DFT results

HSE gives RhLi3O3 [No. 2] a calculated electronic band gap of 3.49 eV.
HSE06+D3 predicts that SnTl4Se3 [No. 140] has a calculated electronic band gap of 0.00 eV.
HSEsol predicts that NiAs-type BaO has a calculated electronic band gap of 3.54 eV. When BaO (Fm-3m) is measured, the band gap is 4.2 eV (single crystal).
r2SCAN+rVV10 gives VCrLiSe3 [No. 148] a calculated electronic band gap of 0.37 eV.
an optimally tuned hybrid with spin-orbit coupling gives alpha-Sn2P2O7 [No. 14] a calculated electronic band gap of 5.92 eV.
r2SCAN+rVV10 predicts that Mg3LuRbSe5 [No. 160] has a calculated electronic band gap of 2.44 eV.
r²SCAN gives NbMnBiO6 [No. 149] a calculated electronic band gap of 1.60 eV.
HSE predicts that ZnLi2O2 [No. 60] has a calculated electronic band gap of 4.36 eV.
r²SCAN predicts that ReTeSe [No. 216] has a calculated electronic band gap of 0.29 eV.
HSEsol gives Ca3KSiCl3 [No. 221] a calculated electronic band gap of 0.88 eV.
HSE predicts that YScS3 [Pnma] has a calculated electronic band gap of 2.76 eV.
r²SCAN predicts that ScZnCsSe3 [No. 63] has a calculated electronic band gap of 2.03 eV.
HSE06 with spin-orbit coupling gives SnInZnN3 [No. 9] a calculated electronic band gap of 1.04 eV.
HSE gives Bi2LiSbO6 [No. 13] a calculated electronic band gap of 4.18 eV.
HSE gives SiBrF3 [No. 160] a calculated electronic band gap of 6.95 eV.
DD-r2SCANH with spin-orbit coupling gives TaBiO4 [No. 15] a calculated electronic band gap of 4.12 eV. Experimentally, TaBiO4 (phase not stated) has a band gap of 2.7 eV.